DFT results

With LAK + Landauer transport, we obtain for Al at the Σ27 (115)[1-10] symmetric tilt grain boundary in fcc Cu (substituting for Cu, 3.01 solute atoms per nm²) (remark: the same calculation in r2SCAN missed its lab check on pure metals' clean boundaries; may depend on the cell's size; may not be converged; the boundary changed form in its last relaxation) a change in specific resistance relative to the clean grain boundary of 0.079 fΩ m², an ASR (area-specific resistance) of 0.203 fΩ m², a mean reflection coefficient for electrons of 18.6 % and a Landauer–Büttiker conductance per unit area of 0.9172 ×10¹⁵ S/m².